Simulation summary

unsupported (011) nanosheet comprising 12 cationic layers of m-Hf₀.₅Zr₀.₅O₂ (P21/c), alternating Hf and Zr planes, bare surfaces by r²SCAN+rVV10 (remark: not checked against measurements) → effective co-ordination number of cation layer 1, counting inwards from each face and averaging the two 5.25, effective co-ordination number of cation layer 2, counting inwards from each face and averaging the two 6.4, effective co-ordination number of cation layer 3, counting inwards from each face and averaging the two 6.8, effective co-ordination number of cation layer 4, counting inwards from each face and averaging the two 6.75, effective co-ordination number of cation layer 5, counting inwards from each face and averaging the two 6.8, effective co-ordination number of cation layer 6, counting inwards from each face and averaging the two 6.7
a free-standing (100) film of 6 cation layers cut from non-polar orthorhombic (Pbcn) HfO2, indexed on a 4.9 × 5.7 × 5.2 Å cell, with 1 × (O replaced by NH) on each face per 30 Å² cell by r²SCAN+rVV10 (remark: not checked against measurements) → effective co-ordination number of cation layer 1, counting inwards from each face and averaging the two 4.7, effective co-ordination number of cation layer 2, counting inwards from each face and averaging the two 5.9, effective co-ordination number of cation layer 3, counting inwards from each face and averaging the two 5.9
a free-standing (001) film of 6 cation layers cut from tetragonal (P42/nmc) ZrO2, indexed on a 3.6 × 3.6 × 5.2 Å cell, with 1 × (O replaced by 2 F) on each face per 26 Å² cell by r²SCAN+rVV10 (remark: not checked against measurements; the film left that phase as it relaxed, and what it became depends on the search) → effective co-ordination number of cation layer 1, counting inwards from each face and averaging the two 6.0, effective co-ordination number of cation layer 2, counting inwards from each face and averaging the two 6.6, effective co-ordination number of cation layer 3, counting inwards from each face and averaging the two 6.7